Computed values

DFT-HSE06 gives the point defect W_i in monoclinic hafnium dioxide (P21/c, no. 14) (total magnetic moment 1 μB for q = +3 and 0 μB for q = +2) (remark: such energies were too low in their lab check) a vertical transition energy for radiative electron capture, initial charge state +3 of 1.71 eV and an E_opt (vertical), electron photoionization to the conduction band from charge +2 of 3.43 eV.